Simulation summary

O8Ti3Zr (space group P-4m2); DFT (PBE) (remark: without LO-TO splitting); highest Γ-point phonon frequency 662 cm-1
MgO2Sr (space group P4/mmm); DFT (PBEsol); Debye characteristic temperature from elastic data 567.0 K
Cd2Se3Sn4Te3 (space group P2/m), at 4 gigapascals; PBEsol0; calculated E_g 0.00 eV
HfMo2N3 (space group P-6m2); DFT (PBE); volume per atom 10.7 A^3/atom
Ge4Si3Sn (space group R3m), (10-10) plane strained biaxially by -1.2%; DFT (LDA); (10-10) out-of-plane strain 0.776 %
As3In4P (space group P-43m); GFN1-xTB (tight binding); volume per atom 27.7 A^3/atom
Ge3Si2Sn (space group Imm2), [001] axis strained uniaxially by -0.5%; r²SCAN+SOC; calculated E_g 0.39 eV
CdCu2O4Zn (space group Cm); MACE-MPA-0 (machine-learned potential); bulk modulus 107 GPa
CuMnV2Se7 (space group C2); DFT (PBEsol); density 5.167 g/cc; average nearest-neighbor distance 2.359 Å; a-axis length 7.267 Å; unit cell dimension b 10.73 Å; length of lattice vector c 6.426 Å; conventional unit cell angle β 97.36 °
GeSi5Sn2 (space group Cmm2); GFN1-xTB (tight binding); Debye characteristic temperature from elastic data 328.1 K
GeO3Sn (space group Cm); MACE-MPA-0 (machine-learned potential); volume per atom 14.7 A^3/atom
NiPdSn2 (space group P21/m); PET-OMat-S (machine-learned potential) (remark: without LO-TO splitting); highest Γ-point phonon frequency 200 cm-1
PtSTe (space group Cm), [010] axis strained uniaxially by +3%; DFT (r2SCAN); N(E) within ~0.4 eV of E_F 0.263 states/eV per atom
CuCl2 (copper(II) chloride) (space group P4/mmm); r²SCAN+D4; avg. Fermi velocity v_F 4.706 10⁵ m/s
NbO (niobium monoxide) (space group Pm-3m), (001) plane strained biaxially by -1%; DFT (PBEsol) (remark: without LO-TO splitting); highest Γ-point phonon frequency 546 cm-1
Al2AsGa2N3 (space group P3m1), [11-20] axis strained uniaxially by -1%; DFT (PBE); calculated E_g 0.00 eV